Computed values

Within hybrid DFT (HSE06), As_N in wurtzite AlN (space group P63mc, No. 186) (charge +1, spin 1/2, about C3v symmetry, nucleus: Al with 3 N at 1.85 to 1.86 Å and 1 As at 2.47 Å, 2.47 Å from the atom with the most spin) is found to have a ²⁷Al quadrupolar coupling constant of 18.9 MHz, a ηQ of 0.00, a local spin population from Voronoi analysis of 0.078 electrons, an atomic s spin population ρs (PAW sphere) of -0.003 electrons, a p contribution to the site's PAW-sphere spin magnetisation of 0.015 electrons and a d contribution to the site's PAW-sphere spin magnetisation of 0.016 electrons.